First-principles data

## Sr5Al9 (space group No. 166), at the r2SCAN equilibrium geometry
r2SCAN + Boltzmann transport with a constant mean free path results
remark: this method missed its lab check; so anisotropic that a polycrystal's value can lie far from the mean
Hall carrier concentration nH at 295 K (from the magnitude of the mean RH): 1.20 ×10²² cm⁻³
Hall mobility per nanometre of carrier mean free path (T = 295 K): 2.03 cm²/(V s)

## amorphous In-Ga-Zn oxide (In:Ga:Zn = 3:1:2), In atom (bonded to 5 O; 3.62 Å from the defect) at an O vacancy (charge +2; the missing O was bonded to 4 In; nearest metals In at 2.0 Å, In at 2.3 Å, In at 2.4 Å, In at 2.4 Å and Ga at 3.3 Å)
HSE06 on r2SCAN geometries results
remark: such values missed their lab check, which had only other elements; a learned potential made the glass; includes a lasting rearrangement of the glass
C_Q (e²qQ/h) of ¹¹⁵In: -91 MHz